Simulation summary

r2SCAN+rVV10 run on Cl1 H1 I2 Rb4 in No. 10 finished: electron effective mass along the b axis = 0.73 m_e, electron effective mass me* at 11° from the (001) normal = 0.88 m_e, me* at 11° from a = 1.9 m_e
r²SCAN run on F1 K3 O4 Se1 in No. 140 finished: conduction-band effective mass parallel to the ab plane = 0.70 m_e, c-axis electron effective mass = 0.63 m_e
r²SCAN run on K2 O8 P2 Zr1 in No. 147 finished: conduction-band effective mass parallel to the ab plane = 4.8 m_e
r²SCAN run on B1 Ca1 O4 Y1 in No. 62 finished: electron effective mass along the b axis = 0.42 m_e, c-axis electron effective mass = 0.75 m_e, a-axis electron effective mass = 0.87 m_e
r2SCAN+rVV10 run on Fr2NpS3 (francium neptunium sulfide) in No. 15 finished: c-axis electron effective mass = 2.7 m_e
r2SCAN+rVV10 run on C10H18O4 in No. 14 finished: electron effective mass along the b axis = 4.0 m_e, c-axis electron effective mass = 5.4 m_e
r²SCAN run on Y3ScC2S2 in P3m1 finished: conduction-band effective mass parallel to the ab plane = 0.23 m_e, c-axis electron effective mass = 0.70 m_e
r2SCAN+U+rVV10 run on Cs3MnBr5 (cesium manganese bromide) in No. 140 finished: conduction-band effective mass parallel to the ab plane = 4.8 m_e, c-axis electron effective mass = 1.9 m_e
r2SCAN+rVV10 run on CsPbYI6 (cesium lead yttrium iodide) in No. 149 finished: conduction-band effective mass parallel to the ab plane = 3.2 m_e, c-axis electron effective mass = 35 m_e
r2SCAN+U run on rutile nickel fluoride in No. 136 finished: conduction-band effective mass parallel to the ab plane = 2.4 m_e, c-axis electron effective mass = 2.8 m_e
r2SCAN+rVV10 run on CsCoZrSe3 (cesium cobalt zirconium selenide) in No. 11 finished: electron effective mass along the b axis = 0.31 m_e, conduction-band effective mass 20° off the bc-plane normal = 1.1 m_e, electron effective mass along a direction 20° from [001] = 3.6 m_e
r2SCAN+rVV10 run on beta-Hg2MoO4 in P21/c finished: electron m* at 13° relative to [10−1] = 0.62 m_e, electron effective mass along the b axis = 3.0 m_e, electron m* at 26° relative to [101] = 6.3 m_e
r2SCAN+U+rVV10 run on Cr1 F4 H4 N1 in No. 135 finished: conduction-band effective mass parallel to the ab plane = 0.92 m_e
r2SCAN+rVV10 run on C15H11BF2N2 in No. 15 finished: a-axis electron effective mass = 1.4 m_e, effective electron mass along c* = 27 m_e, electron effective mass along the b axis = 30 m_e
r2SCAN+rVV10 run on CsRbAgP (cesium rubidium silver phosphide) in No. 11 finished: electron effective mass along the b axis = 0.26 m_e, conduction-band effective mass 5° off the bc-plane normal = 0.47 m_e, electron effective mass along a direction 5° from [001] = 0.58 m_e
r2SCAN+rVV10 run on C12H13NO3S in P21 finished: a-axis electron effective mass = 3.8 m_e, electron effective mass along the b axis = 5.8 m_e, effective electron mass along c* = 43 m_e
r2SCAN+rVV10 run on C4H15NO12Si5 in No. 4 finished: conduction-band effective mass 4° off the bc-plane normal = 0.55 m_e, electron effective mass along the b axis = 0.57 m_e, electron effective mass along a direction 4° from [001] = 0.59 m_e
r²SCAN run on Rb2CoRh2S4 (rubidium cobalt rhodium sulfide) in No. 69 finished: a-axis electron effective mass = 0.96 m_e, electron effective mass along the b axis = 4.1 m_e
r2SCAN+rVV10 run on C11H12O5N2 in No. 1 finished: electron effective mass along the b axis = 5.3 m_e
r2SCAN+rVV10 run on C14H16N6O4 in P21 finished: conduction-band effective mass 13° off the bc-plane normal = 9.6 m_e, electron effective mass along the b axis = 13 m_e, electron effective mass along a direction 13° from [001] = 15 m_e
r2SCAN+rVV10 run on cadmium chloride in No. 166 finished: conduction-band effective mass parallel to the ab plane = 0.37 m_e, c-axis electron effective mass = 0.42 m_e
r2SCAN+rVV10 run on C10H10N4S in No. 2 finished: electron m* at 27° relative to [110] = 1.8 m_e, electron m* at 28° relative to [1−10] = 3.6 m_e, electron m* at 7° relative to [011] = 4.8 m_e
r2SCAN+rVV10 run on C20H18Fe3N4O18 in No. 2 finished: electron m* at 3° relative to [111] = 2.7 m_e, electron m* at 17° relative to [1−11] = 36 m_e
r2SCAN+U run on potassium manganese chloride in No. 127 finished: conduction-band effective mass parallel to the ab plane = 1.1 m_e, c-axis electron effective mass = 1.2 m_e
r²SCAN run on Mg2TcO4 (magnesium technetium oxide) in No. 44 finished: c-axis electron effective mass = 3.2 m_e, a-axis electron effective mass = 5.3 m_e, electron effective mass along the b axis = 6.2 m_e
r2SCAN+rVV10 run on C8H12O2 in No. 14 finished: me* at 8° from a = 0.70 m_e, electron effective mass along the b axis = 0.93 m_e, electron effective mass me* at 8° from the (001) normal = 1.2 m_e
r2SCAN+rVV10 run on BiIn3S6 in P21/m finished: electron effective mass along the b axis = 0.38 m_e, me* at 3° from a = 0.55 m_e, electron effective mass me* at 3° from the (001) normal = 0.93 m_e
r2SCAN+rVV10 run on C24H32N2NiO10 in No. 2 finished: electron m* at 4° relative to [1−11] = 3.1 m_e, electron m* at 6° relative to [1−1−1] = 5.3 m_e, electron m* at 24° relative to [110] = 49 m_e
r²SCAN run on F8 La1 Sb1 in No. 11 finished: electron m* at 11° relative to [10−1] = 0.95 m_e, electron effective mass along the b axis = 0.96 m_e, electron m* at 18° relative to [101] = 1.4 m_e
r2SCAN+rVV10 run on Ca3HgBr8 (calcium mercury bromide) in No. 166 finished: conduction-band effective mass parallel to the ab plane = 0.39 m_e, c-axis electron effective mass = 0.54 m_e
r2SCAN+rVV10 run on C6H4N2O5 in No. 19 finished: a-axis electron effective mass = 2.4 m_e, c-axis electron effective mass = 15 m_e, electron effective mass along the b axis = 15 m_e
r2SCAN+rVV10 run on ZnCN3H6I3 in No. 1 finished: me* at 3° from a = 0.23 m_e, effective mass of electrons at an angle of 7° to the crystallographic b axis = 0.52 m_e, electron effective mass me* at 7° from the (001) normal = 0.55 m_e